Calculated properties

At the one-shot HSE06 on r2SCAN+rVV10 orbitals and geometries level, an m-HfO2 (111) slab in vacuum (P21/c, 3 cation layers) (each face losing 4 O per 49 Å² and gaining 2 F for every O lost) (remark: not checked against measurements; the k-mesh can miss a band edge) shows an ionisation energy (mean of both faces) of 10.69 eV, an electron affinity (mean of both faces) of 4.41 eV and a calculated band gap (counting any surface states) of 6.28 eV.